α-cristobalite SiO2(101) surface with 4.9 single silanol groups per nm², band of the torsion of OH bonded to Si (2 modes per cell) at the reacting site before the step Zr-O-H* + HfCl4 → Zr-O-HfCl3* + HCl (earlier: ZrCl4 binds at O-H and loses Cl as HCl, then H2O replaces the grafted group's Cl with OH, releasing HCl (three times)), slab model with a cell area of 1.6 nm² | r²SCAN+rVV10 (remark: not checked against measurements) | infrared intensity (per cell, field normal to the surface): 16 km/mol